Calculated properties

Within rev-vdW-DF2, Sn3SiS4Se4 [P2/m] (+0.75% biaxial strain in the (100) plane) is found to have an average electron effective mass of 0.34 m_0.
Within Stillinger-Weber (force field), Zn8SeS3Te4 [C2] is found to have a cell volume per atom of 24.5 Å³ per atom.
Within SCAN, NiPtCoSi6 [#156] (remark: doubtful: it includes the strain energy of another functional's geometry) is found to have a formation energy of -0.47 eV atom⁻¹.
Within SevenNet-0 (machine-learned potential), cubic Ru<sub>7</sub>Ta [No. 225] is found to have a lowest zone-center optical phonon frequency (negative if imaginary) of -72.83 cm⁻¹.